- PbCl2-type CaF2, neutral oxygen interstitial defect, 24-atom cell: PBE calculated max. energy gap near EF 3.983 eV, calculated E_gap (HOMO-LUMO) 3.983 eV; vs observed: undoped CaF2 (Fm-3m): band gap 12.1 eV
- CSc2Se (R-3m, rhombohedral), (11-20)-oriented surface, 5.3 Å film: PBE ionization energy 3.65 eV
- OsSb2, (100)-oriented film, about 9 Å thick, with Bi for the outermost Sb: HSEsol (remark: doubtful: this k-mesh is coarse for a metal) work function 4.53 eV
- Co4Cu5Si3 (P-43m): PBEsol calculated Eg 0.00 eV
- Nb2Ru9Ta (P-3m1, trigonal), (0001)-oriented surface, 6.7 Å film: PBEsol work function 4.82 eV
- MoSSe, neutral antisite selenium on the sulfur sublattice in a sheet, 36-atom cell: PBE (remark: doubtful) ionization energy 5.27 eV
- TiPtSi2, (010) film, about 13 Å thick (on the ordered crystal's own axes), with Ir for the outermost Pt: PBE nearest-neighbor distance averaged over all atoms 2.483 Å, height difference Δz between the highest and lowest atoms 11.67 Å, substituent–host nearest-neighbor distance in the film 2.368 Å
- ordered Si2.5Ge0.5N4 (Cc, monoclinic): revTPSS calculated max. energy gap near EF 4.177 eV, calculated E_gap (HOMO-LUMO) 4.177 eV
- B2NP (R3m, rhombohedral), silicon-on-phosphorus substitution, 1 in 7: r2SCAN calculated E_gap (HOMO-LUMO) 0.000 eV
- MoReS4 (Pm), sheet, 2 layers: r²SCAN+SOC mean density of states in a window of roughly ±0.2 eV centred on EF 0.458 states/eV per atom
- InSbSeTe2 (R3m), sheet, 1 layer: PET-MAD-S 1.6+D3(BJ) (machine-learned potential) E_form -0.28 eV atom⁻¹
- C2Na2Pd (P-3m1, trigonal), (11-20)-oriented surface, 4.5 Å film: LDA ionization energy 3.55 eV
- ordered Mg0.5Zn0.5O (R3m, rhombohedral), (11-20)-oriented surface, 4.9 Å film: PBEsol electron affinity 3.44 eV
- Au2CuPt3, (100)-oriented film, about 9 Å thick (on the ordered crystal's own axes), with Ni for the outermost Au: PBE nearest-neighbor distance averaged over all atoms 2.559 Å, height difference Δz between the highest and lowest atoms 6.648 Å, substituent–host nearest-neighbor distance in the film 2.459 Å
- t-O2Zr, (100)-oriented surface, 3.6 Å film: SevenNet-l3i5 (machine-learned potential) γ_surf 0.78 J/m2; vs observed: O2Zr (tetragonal, P42/nmc): mean surface energy 0.9 J/m² (nanostructure, surface enthalpy, nanocrystalline samples, area from XRD crystallite size, oxide melt solution calorimetry)
- ordered Ge0.5Si0.5O2 (Cmmm, orthorhombic): PBEsol (remark: doubtful: it includes the strain energy of another functional's geometry) E_form -2.28 eV atom⁻¹
- CdO3Zn2 (P3m1, trigonal), neutral zinc vacancy (site 2 of 2), 24-atom cell: PBE mean outward relaxation of the nearest neighbours around the defect 0.218 Å, largest displacement magnitude among host-lattice atoms 0.229 Å
- ordered In0.5Ga0.375Al0.125N (P3m1, trigonal), neutral nitrogen vacancy (site 4 of 8), 48-atom cell: r2SCAN calculated max. energy gap near EF 0.667 eV, calculated E_gap (HOMO-LUMO) 0.000 eV
- Ag2O3 (Fdd2, orthorhombic), neutral oxygen vacancy (3-fold site), 30-atom cell: PBE calculated E_gap (HOMO-LUMO) 0.000 eV
- 1T-TiS2 (P-3m1), Sc substituting for Ti, under +3% of biaxial strain in the (0001) plane, 25% Sc: PBE+D3(BJ) mean density of states in a window of roughly ±0.4 eV centred on EF 0.239 states/eV per atom
- GeSiTi (C2/c, monoclinic): PET-OMat-S (machine-learned potential) V/N 15.2 Å³/atom
- C2InMgSc (P-4m2, tetragonal): PET-OMat-S (machine-learned potential) V/N 16.4 Å³/atom
- PtSiZr (Pnma, orthorhombic), (001)-oriented surface, 15.1 Å film: LDA work function 3.78 eV
- InTe (R3m, rhombohedral), isolated sheet, 2 layers: r²SCAN+D3(BJ) orientationally averaged effective hole mass (harmonic average) 1.298 m0